Simulation summary

Compound & Space group & Case & Theory & Surface formation energy [J/m²] \\
\hline
Sc2Co3Al & P63/mmc & (10-10)-oriented surface, d_slab = 8.7 Å & MACE-MPA-0 (machine-learned potential) & 1.88 \\